[r²SCAN+rVV10] Ba3In2Sb4 (space group C2/c, #15), 121Sb Mössbauer spectroscopy: mean IS (vs. InSb) = 0.53 mm/s
[r²SCAN] MgAu2Zn2Ga2 (space group C2/m): imaginary dielectric function ε2 (interband only) at 0.5 eV = 38, imaginary dielectric function ε2 (interband only) at 0.75 eV = 27, imaginary dielectric function ε2 (interband only) at 1 eV = 20, imaginary dielectric function ε2 (interband only) at 1.25 eV = 17, imaginary dielectric function ε2 (interband only) at 1.5 eV = 18, imaginary dielectric function ε2 (interband only) at 2 eV = 24
[r²SCAN+rVV10] CsErSiS4 (space group P212121, #19): elastic tensor component C11 = 61.9 GPa, elastic tensor component C12 = 16.7 GPa, elastic tensor component C13 = 10.8 GPa, elastic tensor component C22 = 79.2 GPa, elastic tensor component C23 = 11.6 GPa, elastic tensor component C33 = 52.3 GPa
[HSE06] CrTi4Te8 (space group C2/m, #12): calculated band-gap energy = 0.00 eV